Simulation summary

Li5 O4 Y1 in C2/m, no. 12
functional: GGA-PBEsol
average electron effective mass: 0.65 m_0